First-principles data

Q: What does DFT-r2SCAN give for a (111)-oriented surface of cubic WNb [Fd-3m] (film thickness 18.5 Å)?
A: The γ_surf is 3.1 J/m².

Task: estimate the PET-OMat-S (machine-learned potential) result for the (001) surface of GaP [P42/mnm] (5.8 Å film).
Answer: γ_surf 0.7 J/m²
As measured, GaP (zinc-blende, F-43m) has a surface energy of 1.9 J/m² ((110) face).

Q: What does DFT-r2SCAN give for a (100)-oriented surface of orthorhombic TaTi [Cmmm] (film thickness 6.9 Å) (remark: doubtful: the cells may differ in a second way, such as a distortion that only some of them made, so their differences needn't come from the stated change)?
A: The γ_surf is 2.3 J/m².

Task: estimate the SevenNet-0 (machine-learned potential) result for a (0001)-oriented surface of Ni3Sn-type Pt3U (film thickness 5.0 Å).
Answer: γ_surf 0.8 J/m²

Q: What does PET-OMAD-S (machine-learned potential) give for a (010)-oriented surface of monoclinic bismuth tantalate (BiTaO4) [Cm] (film thickness 5.9 Å)?
A: The γ_surf is 0.5 J/m².

Q: What does DFT-r2SCAN give for a (001)-oriented surface of tetragonal In4Rh [P4/mmm] (film thickness 17.9 Å)?
A: The γ_surf is 0.6 J/m².

Task: estimate the r2SCAN+SOC result for a (100)-oriented surface of tetragonal Zn2Ir2B [P4/mbm] (film thickness 5.7 Å) (remark: doubtful: it includes the strain energy of another functional's geometry).
Answer: γ_surf 2.3 J/m²

Task: estimate the DFT-HSE06 result for a (110)-oriented surface of tetragonal Au2NiMo [P4mm] (film thickness 5.8 Å) (remark: doubtful: it includes the strain energy of another functional's geometry).
Answer: γ_surf 1.6 J/m²

Q: What does optB86b-vdW give for a (110)-oriented surface of cubic ZnIr2Hf [Fm-3m] (film thickness 11.0 Å) (remark: doubtful: it includes the strain energy of another functional's geometry)?
A: The γ_surf is 2.4 J/m².

Task: estimate the DFT-PBEsol result for a (100)-oriented surface of monoclinic Mo2Sb3 [C2/m] (film thickness 11.8 Å).
Answer: γ_surf 0.7 J/m²

Task: estimate the vdW-DF3-opt2 result for a (10-11)-oriented surface of rhombohedral Zn7Hf6 [R-3m] (film thickness 13.3 Å) (remark: doubtful: it includes the strain energy of another functional's geometry).
Answer: γ_surf 2.0 J/m²

Q: What does DFT-PBEsol give for a (11-20)-oriented surface of rhombohedral Y3Se2 [R-3m] (film thickness 3.9 Å)?
A: The γ_surf is 1.0 J/m².

Task: estimate the DFT-PBEsol result for a (100)-oriented surface of tetragonal ordered Cd0.8Zn0.2S0.8Te0.2 [I-4m2] (film thickness 8.3 Å).
Answer: γ_surf 0.4 J/m²

Task: estimate the r2SCAN+rVV10 result for a (100)-oriented surface of tetragonal Ga3Co4Ta [I4/mmm] (film thickness 10.2 Å).
Answer: γ_surf 2.3 J/m²

Q: What does DFT-PBEsol give for the (001) surface of TlMnCl3 [Pnma] (21.7 Å film)?
A: The γ_surf is 0.1 J/m².

Q: What does r2SCAN+rVV10 give for the (010) surface of Pt2NiCuAl6 [Cm] (6.2 Å film)?
A: The γ_surf is 1.7 J/m².

Q: What does PET-MAD-S 1.6 (machine-learned potential) give for the (010) surface of Mg3SeTe2 [Cc] (20.0 Å film)?
A: The γ_surf is 0.5 J/m².

Task: estimate the DFT-r2SCAN result for a (110)-oriented surface of orthorhombic CrMg2SrN4 [Pmn21] (film thickness 8.8 Å).
Answer: γ_surf 1.1 J/m²

Task: estimate the DFT-PBEsol result for a (100)-oriented surface of tetragonal NiLaGeN [P4/nmm] (film thickness 7.6 Å).
Answer: γ_surf 1.4 J/m²

Q: What does DFT-PBEsol give for the (10-10) surface of CaCu2Al [P63/mmc] (10.9 Å film)?
A: The γ_surf is 1.5 J/m².

Q: What does DFT-PBEsol give for a (100)-oriented surface of tetragonal Fe2Ce2O3S2 [I4/mmm] (film thickness 7.8 Å)?
A: The γ_surf is 0.9 J/m².

Q: What does PET-OMAD-S (machine-learned potential) give for a (100)-oriented surface of orthorhombic In2STe2 [Imm2] (film thickness 8.7 Å)?
A: The γ_surf is 0.3 J/m².

Task: estimate the r2SCAN+D4+SOC result for a (010)-oriented surface of orthorhombic ordered Ga0.5Al0.5As0.5Sb0.5 [Pmm2] (film thickness 10.5 Å) (remark: doubtful: it includes the strain energy of another functional's geometry).
Answer: γ_surf 0.8 J/m²

Task: estimate the DFT-r2SCAN result for a (010)-oriented surface of orthorhombic InTeS [Cmcm] (film thickness 13.8 Å) (remark: doubtful: it includes the strain energy of another functional's geometry).
Answer: γ_surf 0.6 J/m²

Q: What does r2SCAN+D3(BJ) give for a (10-10)-oriented surface of hexagonal Cu2Au7 [P-62m] (film thickness 13.3 Å)?
A: The γ_surf is 1.5 J/m².

Q: What does MS-B86bl give for a (110)-oriented surface of tetragonal InAu3Sb2 [I4/mmm] (film thickness 11.2 Å) (remark: doubtful: it includes the strain energy of another functional's geometry)?
A: The γ_surf is 0.4 J/m².

Q: What does EAM (force field) give for a (001)-oriented surface of orthorhombic Pd2Co [Immm] (film thickness 4.0 Å)?
A: The γ_surf is 1.9 J/m².

Task: estimate the r2SCAN+rVV10 result for the (001) surface of Co4GaSe8 [F-43m] (5.0 Å film).
Answer: γ_surf 0.6 J/m²

Q: What does SG4 give for a (10-11)-oriented surface of rhombohedral W6V7 [R-3m] (film thickness 12.6 Å) (remark: doubtful: it includes the strain energy of another functional's geometry)?
A: The γ_surf is 3.4 J/m².

Q: What does DFT-PBEsol give for a (010)-oriented surface of monoclinic Al2In3NP4 [Cm] (film thickness 5.9 Å)?
A: The γ_surf is 0.9 J/m².

Q: What does DFT (LDA) give for a (100)-oriented surface of orthorhombic GaZn2Ti3 [Cmmm] (film thickness 5.9 Å) (remark: doubtful: it includes the strain energy of another functional's geometry)?
A: The γ_surf is 2.0 J/m².

Q: What does DFT-r2SCAN give for the (001) surface of CuAu2Te4 [C2/m] (12.1 Å film) (remark: doubtful: it includes the strain energy of another functional's geometry)?
A: The γ_surf is 0.1 J/m².